DFT results

Hf2ZnNi3Al2 (P-4m2)
functional: DFT-PBEsol
min. optical phonon freq. at Γ (imag. as negative): 54.34 cm^-1
ρ_ph(300 K) in the ab plane: 42.23 μΩ-cm
phonon resistivity ρ_ph parallel to c at T = 300 K: 44.75 μΩ-cm
e-ph coupling constant: 0.638
mean free path of electrons at 300 K: 3.538 nm

IrLaMgGe2 (I-4m2)
functional: DFT-r2SCAN
intrinsic resistivity at 300 K: 32.7 μΩ-cm

V4AuSnC2 (P-6m2)
functional: r2SCAN+SOC
calculated band gap: 0.00 eV

Ti2Zn2NiCuAl2 (P-4m2)
functional: LAK
electronic density of states near the Fermi level (within about 0.2 eV): 0.474 states/eV per atom

W6GeSi2 (P-62m)
functional: DFT-r2SCAN
calculated band gap: 0.00 eV

Ta2NbPd6Al3 (Cmmm)
functional: PET-OMAD-S (machine-learned potential)
bulk modulus K: 183 GPa

In4NSbPAs (Cm)
functional: MACE-MPA-0 (machine-learned potential)
mean atomic volume: 26.0 A^3/atom

Al4RhIr (C2/m)
functional: MACE-MPA-0 (machine-learned potential)
bulk modulus K: 175 GPa

Ta5NbN6 (Imm2)
functional: LAK
electronic density of states near the Fermi level (within about 0.4 eV): 0.103 states/eV per atom

YAsO3 (R3m)
functional: DFT-PBEsol
remark: without LO-TO splitting
highest Γ-point phonon frequency: 725 cm^-1

PdGe2 (Pnnm)
functional: DFT (LDA)
electronic density of states near the Fermi level (within about 0.2 eV): 0.353 states/eV per atom

Rh2CaO6 (P-31m)
functional: DFT-r2SCAN
remark: doubtful; without LO-TO splitting
highest Γ-point phonon frequency: 644 cm^-1